Simulation summary

B2 MgAu in Pm-3m by r2SCAN → Im ε_inter at ħω = 0.5 eV 12, Im ε_inter at ħω = 0.75 eV 15, Im ε_inter at ħω = 1 eV 17, Im ε_inter at ħω = 1.25 eV 23, Im ε_inter at ħω = 1.5 eV 33, Im ε_inter at ħω = 2 eV 12
intermetallic LaCuGa3 in I4mm by r2SCAN → Im ε_inter at ħω = 0.5 eV 58, Im ε_inter at ħω = 0.75 eV 49, Im ε_inter at ħω = 1 eV 39, Im ε_inter at ħω = 1.25 eV 28, Im ε_inter at ħω = 1.5 eV 24, Im ε_inter at ħω = 2 eV 27
Sr2P in R-3m by r2SCAN+rVV10 → Im ε_inter at ħω = 0.5 eV 5.4, Im ε_inter at ħω = 0.75 eV 4.3, Im ε_inter at ħω = 1 eV 3.9, Im ε_inter at ħω = 1.25 eV 4.4, Im ε_inter at ħω = 1.5 eV 3.7, Im ε_inter at ħω = 2 eV 2.6
strontium aluminum hydride SrAl2H2 in P-3m1 by r2SCAN → Im ε_inter at ħω = 0.5 eV 0.16, Im ε_inter at ħω = 0.75 eV 0.00, Im ε_inter at ħω = 1 eV 1.3, Im ε_inter at ħω = 1.25 eV 11, Im ε_inter at ħω = 1.5 eV 19, Im ε_inter at ħω = 2 eV 13
intermetallic Y2AgGa3 in P63/mmc by r2SCAN → Im ε_inter at ħω = 3 eV 13, Im ε_inter at ħω = 5 eV 8.0
intermetallic BaMgAu2Al in I-4m2 by r2SCAN → Im ε_inter at ħω = 3 eV 6.6, Im ε_inter at ħω = 5 eV 5.7
intermetallic Sc5HfAl6 in Immm by r2SCAN → Im ε_inter at ħω = 0.5 eV 31, Im ε_inter at ħω = 0.75 eV 21, Im ε_inter at ħω = 1 eV 23, Im ε_inter at ħω = 1.25 eV 25, Im ε_inter at ħω = 1.5 eV 30, Im ε_inter at ħω = 2 eV 30
barium copper indium germanide BaCuIn2Ge in I4mm by r2SCAN → Im ε_inter at ħω = 3 eV 15, Im ε_inter at ħω = 5 eV 5.5